First-principles data

PBEsol on HSE06 geometries gives the Mn_Ga-Ca_Ga associate in hexagonal GaN (charge -1, spin 2, about Cs symmetry, nucleus: Ca with 4 N at 2.22 to 2.26 Å, part of the defect, 3.15 Å from the atom with the most spin) a C_Q(⁴³Ca) of -0.84 MHz and a Voronoi atomic spin population ρ of 0.008 electrons. DD-PBE0 on HSE06 geometries predicts that Ca_Al in wurtzite AlN (space group P63mc) (charge +1, spin 1, about Cs symmetry, nucleus: Ca with 5 N at 2.16 to 2.85 Å, part of the defect, 2.23 Å from the atom with the most spin) (remark: the sign means little, as η is near 1) has a C_Q(⁴³Ca) of -3.84 MHz.